DFT results

Crystal & Theory & Remark & 0 K thermochemical threshold energy [eV] \\
\hline
gas-phase dissociative electron attachment e⁻ + V(NtBu)F3 → VF3⁻ + NtBu & PBE0-D3(BJ)//ωB97X-D3(BJ) & not checked against measurements & 1.77 \\
gas-phase dissociative ionization e⁻ + LaCp2Br → LaCp2⁺ + Br + 2 e⁻ & PBE0-D3(BJ)//ωB97X-D3(BJ) & not checked against measurements & 9.33 \\